elementary step CH₃C(O)₂CHC(CH₃)O* + * → CH₃C(O)₂CHC(CH₂)O* + H* on Ir(100) | harmonic transition-state theory on RPBE//rev-vdW-DF2 | decadic logarithm of the forward rate coefficient in s⁻¹ at 200 °C 9.6 | decadic logarithm of the forward rate coefficient in s⁻¹ at 300 °C 10.2 | decadic logarithm of the forward rate coefficient in s⁻¹ at 400 °C 10.6 | lg(k_rev/s⁻¹) at 300 °C, site-normalised, unit coverages 4.0